DFT results

Calculations on ordered Sr$_{0.5}$Ca$_{0.5}$CdF$_{4}$ (I$\bar{4}$m2) with r2SCAN shifted to the HSE06 gap yield an energy at which direct absorption first reaches 1 per micrometre of 7.09 eV, a theoretical absorption onset relative to the band gap of 0.61 eV, an energy at which direct absorption first reaches 10 per micrometre of 7.45 eV, a direct contribution to the absorption coefficient at 589 nm of 0.00 per μm and an ideal solar cell efficiency for a 0.5 μm thick absorber with direct absorption only of 0.0 %.

With r2SCAN+rVV10 shifted to the HSE06 gap, we obtain for PdS$_{2}$O$_{6}$F$_{2}$ (P$\bar{3}$) an energy at which direct absorption first reaches 1 per micrometre of 4.28 eV, a theoretical absorption onset relative to the band gap of 0.79 eV, an energy at which direct absorption first reaches 10 per micrometre of 4.53 eV, a direct contribution to the absorption coefficient at 589 nm of 0.00 per μm and an ideal solar cell efficiency for a 0.5 μm thick absorber with direct absorption only of 0.0 %.

With r2SCAN shifted to the HSE06 gap, we obtain for the lutetium aluminum oxide LuAlO$_{3}$ (Cmcm) an energy at which direct absorption first reaches 1 per micrometre of 5.89 eV, a theoretical absorption onset relative to the band gap of 0.63 eV, an energy at which direct absorption first reaches 10 per micrometre of 7.05 eV, a direct contribution to the absorption coefficient at 589 nm of 0.00 per μm and an ideal solar cell efficiency for a 0.5 μm thick absorber with direct absorption only of 0.0 %.

With r2SCAN+rVV10 shifted to the HSE06 gap, we obtain for C8H9CuF8N4Sb (P4/nmm) an energy at which direct absorption first reaches 1 per micrometre of 3.86 eV, a theoretical absorption onset relative to the band gap of 0.19 eV, an energy at which direct absorption first reaches 10 per micrometre of 3.95 eV, a direct contribution to the absorption coefficient at 589 nm of 0.00 per μm and an ideal solar cell efficiency for a 0.5 μm thick absorber with direct absorption only of 0.2 %.

With r2SCAN+U shifted to the HSE06 gap, we obtain for ZnUF6 (C2/m) an energy at which direct absorption first reaches 1 per micrometre of 6.64 eV, a theoretical absorption onset relative to the band gap of 3.08 eV, an energy at which direct absorption first reaches 10 per micrometre of 6.93 eV, a direct contribution to the absorption coefficient at 589 nm of 0.00 per μm and an ideal solar cell efficiency for a 0.5 μm thick absorber with direct absorption only of 0.1 %.

With r2SCAN shifted to the HSE06 gap, we obtain for AcGa(PO$_{4}$)$_{2}$ (P$\bar{3}$) an energy at which direct absorption first reaches 1 per micrometre of 7.78 eV, a theoretical absorption onset relative to the band gap of 0.60 eV, an energy at which direct absorption first reaches 10 per micrometre of 8.52 eV, a direct contribution to the absorption coefficient at 589 nm of 0.00 per μm and an ideal solar cell efficiency for a 0.5 μm thick absorber with direct absorption only of 0.0 %.

With r2SCAN shifted to the HSE06 gap, we obtain for the zirconium oxide ZrO$_{2}$ (Pbca) an energy at which direct absorption first reaches 1 per micrometre of 5.90 eV, a theoretical absorption onset relative to the band gap of 0.47 eV, an energy at which direct absorption first reaches 10 per micrometre of 6.16 eV, a direct contribution to the absorption coefficient at 589 nm of 0.00 per μm and an ideal solar cell efficiency for a 0.5 μm thick absorber with direct absorption only of 0.0 %.

With r2SCAN+rVV10 shifted to the HSE06 gap, we obtain for Sb$_{3}$O$_{4}$F (Cc) an energy at which direct absorption first reaches 1 per micrometre of 3.75 eV, a theoretical absorption onset relative to the band gap of 0.20 eV, an energy at which direct absorption first reaches 10 per micrometre of 4.27 eV, a direct contribution to the absorption coefficient at 589 nm of 0.00 per μm and an ideal solar cell efficiency for a 0.5 μm thick absorber with direct absorption only of 0.4 %.